{"compound": "BiMg2N(11-20) slab", "space_group": "R-3m", "system": "film thickness 6.6 Å", "method": "HSE06", "electron affinity (EA) [eV]": 3.48}
{"compound": "MoS4W", "space_group": "Pc", "system": "freestanding sheet, layer count 1", "method": "LDA", "VBM depth below vacuum [eV]": 6.08}
{"compound": "HfFe4Ni", "space_group": "F-43m", "method": "PET-OMat-S (machine-learned potential)", "bulk modulus [GPa]": 148}
{"compound": "GaIn2Se2Te", "space_group": "Cm", "method": "r2SCAN+D3(BJ)", "E_form [eV per atom]": -0.57}
{"compound": "Mg6MnO8", "space_group": "Fm-3m", "system": "Na replacing Mg (Na_Mg), with 4.17% sodium", "method": "r²SCAN", "net magnetic moment of the simulation cell (spin only) [μB]": 11, "largest single-site spin moment (m_max) [μB]": 2.665}
{"compound": "BaGePRh2(100) slab", "space_group": "I4mm", "system": "film thickness 4.0 Å", "method": "HSE06", "WF [eV]": 4.09}
{"compound": "Au2C3Se3", "space_group": "P-1", "method": "PET-OMAD-S (machine-learned potential)", "bulk modulus [GPa]": 21}
{"compound": "AgAlTe2", "space_group": "I-42d", "method": "BEEF-vdW", "C44 [GPa]": 20.76, "ν_H": 0.328, "longitudinal acoustic velocity (polycrystalline average) [km s⁻¹]": 3.432, "polycrystalline shear wave velocity [km s⁻¹]": 1.736, "Debye characteristic temperature from elastic data [K]": 182.2}
{"compound": "LaTa2Si2C", "space_group": "P4/mmm", "method": "r²SCAN", "a-axis lattice constant [angstrom]": 4.300, "cell length c [angstrom]": 5.708, "density ρ [g/cc]": 8.953, "mean nearest-neighbour (NN) spacing [angstrom]": 2.360, "mean bond length at the Si site for 5-fold coordination [angstrom]": 2.649}
{"compound": "GeRuSc2Si", "space_group": "C2/m", "method": "PET-OMat-S (machine-learned potential)", "G_Hill [GPa]": 62.56, "VRH Young's modulus [GPa]": 158.8, "ν_H": 0.269, "longitudinal acoustic velocity (polycrystalline average) [km s⁻¹]": 6.005, "polycrystalline shear wave velocity [km s⁻¹]": 3.377, "Debye characteristic temperature from elastic data [K]": 429.6}
{"compound": "Ca3Ge2In3Pd(10-10) slab", "space_group": "P-62m", "system": "film thickness 18.9 Å", "method": "HSE06", "WF [eV]": 3.27}
{"compound": "Al2LaY(110) slab", "space_group": "P4/mmm", "system": "film thickness 5.2 Å", "method": "vdW-DF3-opt1", "remark": "doubtful: it includes the strain energy of another functional's geometry", "E_surf [J/m2]": 1.14}
{"compound": "MgCd2Zn2Se5", "space_group": "R3m", "method": "MACE-MPA-0 (machine-learned potential)", "lowest zone-center optical phonon frequency (negative if imaginary) [cm^-1]": 25.61}
{"compound": "F2TlV(11-20) slab", "space_group": "R-3m", "system": "film thickness 9.8 Å", "method": "r²SCAN", "mean nearest-neighbour (NN) spacing [angstrom]": 2.337, "vertical distance between the film's topmost and bottommost nuclei [angstrom]": 8.049, "shortest nearest-neighbor distance [angstrom]": 1.995}
{"compound": "trinickel nitride (Ni3N)", "space_group": "P6322", "system": "Pt replacing Ni (Pt_Ni), 1 out of 18", "method": "r²SCAN", "mean density of states in a window of roughly ±0.4 eV centred on E_F [states/eV per atom]": 0.650}
{"compound": "MgCN2", "space_group": "P63/mmc", "system": "(11-20) surface, 4.9 Å film", "method": "SCAN+rVV10", "VBM depth below vacuum [eV]": 5.17}
{"compound": "Mo2S12Y5", "space_group": "C2/m", "method": "r²SCAN", "E_form [eV per atom]": -1.76}
{"compound": "RhCo4", "space_group": "I4/mmm", "system": "(001) surface, 8.7 Å film", "method": "PBEsol+SOC", "E_surf [J/m2]": 2.84}
{"compound": "MnB", "space_group": "Cmcm", "system": "(100) surface, 4.4 Å film", "method": "PBEsol", "E_surf [J/m2]": 3.93}
{"compound": "LiNbO3-type zinc metagermanate", "method": "PBEsol", "C44 [GPa]": 98.73, "ν_H": 0.285, "longitudinal acoustic velocity (polycrystalline average) [km s⁻¹]": 7.487, "polycrystalline shear wave velocity [km s⁻¹]": 4.104, "Debye characteristic temperature from elastic data [K]": 641.1}
{"compound": "La2CoNiO5", "space_group": "P-1", "method": "N12", "remark": "doubtful: it includes the strain energy of another functional's geometry", "E_form [eV per atom]": -2.19}
{"compound": "PoTi", "space_group": "P63/mmc", "method": "TM", "mean density of states in a window of roughly ±0.4 eV centred on E_F [states/eV per atom]": 0.950}
{"compound": "Ba2CaTe4Y", "space_group": "P2/m", "system": "La replacing Y (La_Y), 1 out of 4", "method": "r²SCAN", "substitution energy E_sub [eV]": -0.49}
{"compound": "Ba2Fe3LaO9", "space_group": "P-3m1", "system": "neutral La on the Ba site (La_Ba), supercell size: 45 atoms, reference: pure elements", "method": "HSE06", "remark": "doubtful: it includes the strain energy of another functional's geometry", "formation enthalpy [eV]": -3.58}